DFT results

Crystal  System  Functional  Remark  Result
added hydrogen atom in amorphous Ti35Al15N50  mean over cells, without zero-point energy  PBEsol on rescaled r2SCAN geometries  not checked against measurements; one hop may have a higher saddle; for H in metallic glasses such barriers are mostly above the measured ones; a learned potential made the glass  activation energy for permeation per atom relative to H2 gas 1.20 eV; diffusion activation energy 1.89 eV
added hydrogen atom in amorphous Ti37Al27C36  in one cell, at the highest saddle of the easiest endless path, with nearby atoms Al 1.66, Ti 1.83, C 2.14 Å away, without zero-point energy  r²SCAN  not checked against measurements; for H in metallic glasses such barriers are mostly above the measured ones; a learned potential made the glass  activation energy for permeation per atom relative to H2 gas 0.67 eV; diffusion activation energy 1.16 eV
added boron atom in amorphous Ta2N  mean over cells, without zero-point energy  PBEsol on rescaled r2SCAN geometries  not checked against measurements; an unconverged hop may be higher; for H in metallic glasses such barriers are mostly above the measured ones; a learned potential made the glass  activation energy of permeation (per atom, from α-rhombohedral B) 1.47 eV; diffusion activation energy 2.95 eV
added nitrogen atom in amorphous TiSi  mean over cells, without zero-point energy  PBEsol on rescaled r2SCAN geometries  not checked against measurements; for H in metallic glasses such barriers are mostly above the measured ones; a learned potential made the glass  activation energy for permeation per atom relative to N2 gas -0.09 eV
added oxygen atom in amorphous Ti42Si8N50  in one cell, at the highest saddle of the easiest endless path, with nearby atoms Si 1.72, Ti 2.15, Ti 2.19, Ti 2.71 Å away, without zero-point energy  r²SCAN  not checked against measurements; a saddle's energy may be too low, if the glass itself settled; for H in metallic glasses such barriers are mostly above the measured ones; a learned potential made the glass  Ea,perm (per atom, vs. triplet O2 gas) -1.35 eV; diffusion activation energy 3.28 eV
added carbon atom in amorphous Ta4N5  mean over cells, without zero-point energy  PBEsol on rescaled r2SCAN geometries  not checked against measurements; for H in metallic glasses such barriers are mostly above the measured ones; a learned potential made the glass  activation energy of permeation (per atom, from diamond) 3.32 eV
added oxygen atom in amorphous W2C  in one cell, at the highest saddle of the easiest endless path, with nearby atoms W 1.97, W 2.02, C 2.15, W 2.19, W 2.37 Å away, without zero-point energy  PBEsol on rescaled r2SCAN geometries  not checked against measurements; an unconverged hop may be higher; for H in metallic glasses such barriers are mostly above the measured ones; a learned potential made the glass  Ea,perm (per atom, vs. triplet O2 gas) -0.11 eV; diffusion activation energy 1.93 eV
added chlorine atom in amorphous Ti37Al27C36  in one cell, at the highest saddle of the easiest endless path, with nearby atoms Al 2.13, Al 2.28, Ti 2.35 Å away, without zero-point energy  r²SCAN  not checked against measurements; for H in metallic glasses such barriers are mostly above the measured ones; a learned potential made the glass  activation energy for permeation per atom relative to Cl2 gas 1.70 eV; diffusion activation energy 2.76 eV
added fluorine atom in amorphous TiSi  in one cell, at the highest saddle of the easiest endless path, with nearby atoms Ti 1.97, Si 2.22, Ti 2.33 Å away, without zero-point energy  r²SCAN  not checked against measurements; a saddle's energy may be too low, if the glass itself settled; for H in metallic glasses such barriers are mostly above the measured ones; a learned potential made the glass  activation energy for permeation per atom relative to F2 gas -1.59 eV; diffusion activation energy 1.80 eV
an extra F atom in amorphous Ta36Si14N50  mean over cells, without zero-point energy  PBEsol on rescaled r2SCAN geometries  not checked against measurements; a cell of the glass isn't fully settled; for H in metallic glasses such barriers are mostly above the measured ones; a learned potential made the glass  activation energy for permeation per atom relative to F2 gas -1.37 eV; diffusion activation energy 2.38 eV
an extra O atom in amorphous Ta50C25N25  in one cell, at the highest saddle of the easiest endless path, with nearby atoms Ta 1.92, Ta 2.01, Ta 2.09 Å away, without zero-point energy  PBEsol on rescaled r2SCAN geometries  not checked against measurements; a saddle's energy may be too low, if the glass itself settled; for H in metallic glasses such barriers are mostly above the measured ones; a learned potential made the glass  Ea,perm (per atom, vs. triplet O2 gas) -1.42 eV; diffusion activation energy 2.61 eV
an extra F atom in amorphous W2N  in one cell, at the highest saddle of the easiest endless path, with nearby atoms W 2.07, N 2.24, N 2.27, N 2.35, W 2.49 Å away, without zero-point energy  r²SCAN  not checked against measurements; for H in metallic glasses such barriers are mostly above the measured ones; a learned potential made the glass  activation energy for permeation per atom relative to F2 gas -0.02 eV
added hydrogen atom in amorphous Ti60Ni40  in one cell, at the highest saddle of the easiest endless path, with nearby atoms Ni 1.63, Ni 1.65, Ti 1.93, Ti 2.22, Ti 2.32 Å away, without zero-point energy  RPBE on rescaled r2SCAN geometries  the same calculation in r2SCAN missed its lab check on diffusion barriers; for H in metallic glasses such barriers are mostly above the measured ones; a learned potential made the glass  activation energy for permeation per atom relative to H2 gas 0.11 eV; diffusion activation energy 0.72 eV
added carbon atom in amorphous Ta2N  in one cell, at the highest saddle of the easiest endless path, with nearby atoms Ta 1.99, Ta 2.12, Ta 2.21, Ta 2.30, Ta 2.31 Å away, without zero-point energy  RPBE on rescaled r2SCAN geometries  not checked against measurements; for H in metallic glasses such barriers are mostly above the measured ones; a learned potential made the glass  activation energy of permeation (per atom, from diamond) 1.09 eV; diffusion activation energy 2.08 eV
added oxygen atom in amorphous TiN  mean over cells, without zero-point energy  RPBE on rescaled r2SCAN geometries  not checked against measurements; leaves out a cell with no converged saddle; for H in metallic glasses such barriers are mostly above the measured ones; a learned potential made the glass  Ea,perm (per atom, vs. triplet O2 gas) -0.96 eV
an extra O atom in amorphous Ru50Ta50  mean over cells, without zero-point energy  r²SCAN  not checked against measurements; for H in metallic glasses such barriers are mostly above the measured ones; a learned potential made the glass  Ea,perm (per atom, vs. triplet O2 gas) -1.71 eV; diffusion activation energy 1.73 eV
added nitrogen atom in amorphous Ru50Ta50  in one cell, at the highest saddle of the easiest endless path, with nearby atoms Ru 2.02, Ta 2.03, Ru 2.06, Ta 2.12, Ta 2.21, Ta 2.57 Å away, without zero-point energy  RPBE on rescaled r2SCAN geometries  not checked against measurements; for H in metallic glasses such barriers are mostly above the measured ones; a learned potential made the glass  activation energy for permeation per atom relative to N2 gas 0.34 eV; diffusion activation energy 1.68 eV
added chlorine atom in amorphous Ti42Si8N50  in one cell, at the highest saddle of the easiest endless path, with nearby atoms Ti 2.24, Ti 2.37, Si 2.44, Ti 2.47, N 2.57 Å away, without zero-point energy  RPBE on rescaled r2SCAN geometries  not checked against measurements; for H in metallic glasses such barriers are mostly above the measured ones; a learned potential made the glass  activation energy for permeation per atom relative to Cl2 gas 2.56 eV
added carbon atom in amorphous TiSi  in one cell, at the highest saddle of the easiest endless path, with nearby atoms Si 1.89, Ti 1.99, Ti 2.00, Ti 2.08 Å away, without zero-point energy  RPBE on rescaled r2SCAN geometries  not checked against measurements; for H in metallic glasses such barriers are mostly above the measured ones; a learned potential made the glass  activation energy of permeation (per atom, from diamond) 1.48 eV; diffusion activation energy 2.00 eV
added carbon atom in amorphous Ru50Ta50  in one cell, at the highest saddle of the easiest endless path, with nearby atoms Ru 2.01, Ta 2.09, Ta 2.10, Ta 2.12, Ru 2.31 Å away, without zero-point energy  PBEsol on rescaled r2SCAN geometries  not checked against measurements; for H in metallic glasses such barriers are mostly above the measured ones; a learned potential made the glass  activation energy of permeation (per atom, from diamond) 1.03 eV; diffusion activation energy 2.06 eV